Simulation summary

one-shot HSE06 on r2SCAN+rVV10 orbitals and geometries run on unsupported (111) nanosheet comprising 5 cationic layers of c-ZrO2 (Fm-3m), with 1 HF taken up on each face per 45 Å² cell (remark: not checked against measurements; the film left that phase as it relaxed, and what it became depends on the search) finished: slab energy in excess of the bulk crystal and free HF at 0 K, divided by the total area of both surfaces = 0.080 J/m2, excess energy over the bulk monoclinic (P21/c) polymorph and free HF molecules at 0 K = 196.6 meV per cation
r2SCAN on r2SCAN+rVV10 geometries run on t-ZrO2 (101) slab in vacuum (P42/nmc, 6 cation layers), indexed on a 3.6 × 3.6 × 5.2 Å cell, bare, doped with 1 Ta for Zr and 1 N for O per 45 Å² cell, dopants in the middle layers (remark: not checked against measurements) finished: solution energy, taking up monoclinic TaON and giving off monoclinic ZrO2 = 0.628 eV per Ta, absolute change on doping in the vacuum-level difference between the two faces = 0.10 eV